At the r2SCAN+rVV10 level, the etch step (*Ge)2(*GeH)Ge(SH) + HF(g) + HF(g) → (*Ge)2(*GeH)GeF + HF(g) + H2S(g) (HF replacing SH, with a second HF as the proton's relay) on Ge(100)-(2×1), with one SH and one H on each dimer, and every SH on the same side of the row (at a site where one Ge atom starts bonded to S at 2.26, Ge at 2.45, Ge at 2.46, Ge at 2.50 Å, 1.28 nm² cell) shows a Ge-F separation at the saddle point (bond formed in the reaction) of 2.00 angstrom, a F-H separation at the saddle point (bond formed in the reaction) of 0.96 angstrom, a S-H separation at the saddle point (bond formed in the reaction) of 1.36 angstrom, a F–H distance at the saddle point, shorter of two bonds broken by the reaction of 1.50 angstrom, a F-H distance at the transition state, a bond that the reaction breaks, longer of two of 1.96 angstrom and a Ge-S separation at the saddle point (bond broken in the reaction) of 2.59 angstrom.

At the r2SCAN+rVV10 level, the etch step (*Ge)2(*SiH)GeF + HF(g) → (*Ge)(*SiH)GeF2 + *GeH (HF breaking the Ge-Ge back bond) on Si0.5Ge0.5(100)-(2×1) with its dimer atoms each bearing one H (surface unit cell of 1.22 nm²) (remark: one random arrangement of the alloy) shows a Ge-F separation at the saddle point (bond formed in the reaction) of 2.01 angstrom, a Ge-H separation at the saddle point (bond formed in the reaction) of 1.89 angstrom, a F-H separation at the saddle point (bond broken in the reaction) of 1.11 angstrom, a Ge-Ge distance at the transition state, a bond that the reaction breaks of 3.03 angstrom and a lower bound for the TS imaginary mode (magnitude) of 520 cm⁻¹.